| crystal | case | method | Si-Si distance at the transition state (a bond that the reaction forms) [Å] | Cl-Si distance at the transition state (a bond that the reaction forms) [Å] | Si-Cl distance at the transition state (a bond that the reaction breaks) [Å] | lower bound on the transition state's imaginary frequency [cm-1] |
|---|---|---|---|---|---|---|
| clean Si(001)-(2×1) | reaction SiCl4(g) → SiCl3* + Cl* (dissociative adsorption; the two halves go to the two atoms of one dimer) at whichever two nearby dimer atoms give the lowest path (bare Si and bare Si), cell cross-section 2.36 nm² parallel to the surface | r2SCAN+rVV10 | 3.18 | 2.42 | 2.15 | 114 |